DFT results

According to r²SCAN+D3(BJ), an atomically thin sheet of zirconium titanium sulfide Zr₂TiS₆ (#12) (1-layer) has an ionization potential (IP) of 6.57 eV.
According to r²SCAN+D3(BJ)-ATM, the (0 1 0) surface plane of Ga₂Ge₂O₇ (#14) (9.7 Å thick) has an ionization potential (IP) of 8.15 eV.